[RPBE//rev-vdW-DF2] Si–I bond scission in adsorbed SiI on Mo(110) with a Si precoverage of 16.9 × 10^14 cm⁻², surface cell area 1.12 nm² (remark: not checked against measurements; the surface itself rearranges): reaction energy E_rxn, non-interacting separate adsorbates = 0.09 eV
[r2SCAN] MoSi2 (molybdenum disilicide) [I4/mmm], brittle cleavage parallel to the (101) crystallographic plane, C11b-type structure, split across a 0.98 Å interlayer gap, exposing silicon on each face: cohesive stress at a rigid separation of 1.05 Å = 28.7 GPa, cohesive stress at a rigid separation of 1.4 Å = 15.1 GPa, cohesive stress at a rigid separation of 1.9 Å = 6.12 GPa, cohesive stress at a rigid separation of 2.6 Å = 2.38 GPa, cohesive stress at a rigid separation of 3.6 Å = 0.74 GPa
[r2SCAN with half a core hole] a-In–Ga–Zn–O with cation ratio In:Ga:Zn = 4:1:1, O atom (of a hydroxyl; neighbours In at 2.11 Å (which has 5 O), In at 2.15 Å (5 O); H at 0.990 Å; 0.99 Å from the defect) at interstitial H (charge +1; as a hydroxyl; nearest metals In at 2.6 Å, In at 2.6 Å, In at 2.7 Å, In at 3.2 Å and In at 3.5 Å), broadened by 1 eV, energy scale aligned to the experimental peak of ZnO (remark: not checked against measurements; a learned potential made the glass; the structure isn't a minimum in HSE06): oxygen K-edge photoabsorption cross section at peak 1 of 3 = 0.70 Mb, O K-edge XAS peak cross-section (peak 2 of 3) = 1.30 Mb, oxygen K-edge X-ray absorption cross section at peak 3 of 3 = 0.52 Mb
[PBEsol on rescaled r2SCAN geometries] Nb (niobium) [Im-3m], freestanding [111]-oriented nanowire, 1.24 nm in diameter,, 19 atoms per unit cell (remark: this method missed its lab check on elements' work functions): electron work function = 4.17 eV